Crystal	Case	Functional	Remark	(+1/-1) charge transition level above the a-Al$_{2}$O$_{3}$ VBM [eV]
interstitial H near the interface of amorphous Al2O3 on amorphous SiO2	5.1 Å into the amorphous SiO2 from interface 1, bonded to 1 O at charge +1, bonded to 1 Si at charge -1	TASK	one site in one model; its depth differs with its charge; the same calculation in HSE06 missed its lab check	2.65